First-principles data

Boltzmann equation in the hybrid HSE06 run on zircon-type ZrSiO4, temperature: 300 finished: direction-averaged lattice thermal conductivity κ_lat at 300 K from the HSE06 phonon BTE = 20.85 W/m·K, lowest directional lattice thermal conductivity at 300 K from the Boltzmann transport equation with HSE06 = 19.41 W/m·K, ratio of maximum to minimum directional lattice thermal conductivity at 300 K from the Boltzmann transport equation with HSE06 = 1.22, average phonon linewidth-to-frequency ratio at 300 K from the Boltzmann transport equation with HSE06 = 0.90 %, proportion of lattice thermal conductivity due to interband phonon tunnelling at 300 K (Boltzmann transport, HSE06) = 1.94 %; vs measured: thermal conductivity 0.05 W/(cm K) (zircon, ceramic)
Boltzmann equation in the hybrid HSE06 run on rhombohedral Be3V2O8 (R3), temperature: 300 finished: direction-averaged lattice thermal conductivity κ_lat at 300 K from the HSE06 phonon BTE = 11.09 W/m·K, κL along the lowest-κL direction (HSE06, 300 K) = 10.2 W/m·K, ratio of maximum to minimum directional lattice thermal conductivity at 300 K from the Boltzmann transport equation with HSE06 = 1.25, average phonon linewidth-to-frequency ratio at 300 K from the Boltzmann transport equation with HSE06 = 0.76 %, proportion of lattice thermal conductivity due to interband phonon tunnelling at 300 K (Boltzmann transport, HSE06) = 3.51 %
Boltzmann equation in the hybrid HSE06 run on orthorhombic Ba2SiO4, temperature: 300 finished: direction-averaged lattice thermal conductivity κ_lat at 300 K from the HSE06 phonon BTE = 0.88 W/m·K, lowest directional lattice thermal conductivity at 300 K from the Boltzmann transport equation with HSE06 = 0.75 W/m·K, ratio of maximum to minimum directional lattice thermal conductivity at 300 K from the Boltzmann transport equation with HSE06 = 1.29, HSE06 average phonon linewidth-to-frequency ratio at 300 K = 7.6 %, proportion of lattice thermal conductivity due to interband phonon tunnelling at 300 K (Boltzmann transport, HSE06) = 41.60 %
Boltzmann equation in the hybrid HSE06 run on monoclinic Rb3ScTe3 (C2/m), temperature: 300 finished: direction-averaged lattice thermal conductivity κ_lat at 300 K from the HSE06 phonon BTE = 0.31 W/m·K, lowest directional lattice thermal conductivity at 300 K from the Boltzmann transport equation with HSE06 = 0.27 W/m·K, ratio of maximum to minimum directional lattice thermal conductivity at 300 K from the Boltzmann transport equation with HSE06 = 1.48, HSE06 average phonon linewidth-to-frequency ratio at 300 K = 7.3 %, relative coherence contribution to the lattice thermal conductivity at 300 K (HSE06) = 32 %
Boltzmann equation in the hybrid HSE06 run on Rh2WO6 (P42/mnm), temperature: 300 finished: direction-averaged lattice thermal conductivity κ_lat at 300 K from the HSE06 phonon BTE = 20.70 W/m·K, lowest directional lattice thermal conductivity at 300 K from the Boltzmann transport equation with HSE06 = 16.48 W/m·K, ratio of maximum to minimum directional lattice thermal conductivity at 300 K from the Boltzmann transport equation with HSE06 = 1.38, average phonon linewidth-to-frequency ratio at 300 K from the Boltzmann transport equation with HSE06 = 1.00 %, proportion of lattice thermal conductivity due to interband phonon tunnelling at 300 K (Boltzmann transport, HSE06) = 2.00 %
Boltzmann equation in the hybrid HSE06+D3 run on tungstenite (WS2) (P63/mmc), temperature: 300 finished: direction-averaged lattice thermal conductivity κ_lat at 300 K from the HSE06 phonon BTE = 153.67 W/m·K, lowest directional lattice thermal conductivity at 300 K from the Boltzmann transport equation with HSE06 = 7.97 W/m·K, ratio of maximum to minimum directional lattice thermal conductivity at 300 K from the Boltzmann transport equation with HSE06 = 28.40, average phonon linewidth-to-frequency ratio at 300 K from the Boltzmann transport equation with HSE06 = 0.11 %, proportion of lattice thermal conductivity due to interband phonon tunnelling at 300 K (Boltzmann transport, HSE06) = 0.02 %; vs measured: thermal conductivity 53 W/(m K) (bilayer)
Boltzmann equation in the hybrid HSE06 run on kyanite (Al2SiO5) (P-1), temperature: 300 finished: direction-averaged lattice thermal conductivity κ_lat at 300 K from the HSE06 phonon BTE = 22.06 W/m·K, κL along the lowest-κL direction (HSE06, 300 K) = 20.1 W/m·K, ratio of maximum to minimum directional lattice thermal conductivity at 300 K from the Boltzmann transport equation with HSE06 = 1.26, average phonon linewidth-to-frequency ratio at 300 K from the Boltzmann transport equation with HSE06 = 0.80 %, proportion of lattice thermal conductivity due to interband phonon tunnelling at 300 K (Boltzmann transport, HSE06) = 3.92 %; vs measured: thermal conductivity 14.2 W/(m K) (kyanite, polycrystal, 298 K)
Boltzmann equation in the hybrid HSE06 run on monoclinic CaV2O6 (C2/m), temperature: 300 finished: direction-averaged lattice thermal conductivity κ_lat at 300 K from the HSE06 phonon BTE = 3.35 W/m·K, lowest directional lattice thermal conductivity at 300 K from the Boltzmann transport equation with HSE06 = 1.80 W/m·K, ratio of maximum to minimum directional lattice thermal conductivity at 300 K from the Boltzmann transport equation with HSE06 = 3.00, average phonon linewidth-to-frequency ratio at 300 K from the Boltzmann transport equation with HSE06 = 4.27 %, proportion of lattice thermal conductivity due to interband phonon tunnelling at 300 K (Boltzmann transport, HSE06) = 13.05 %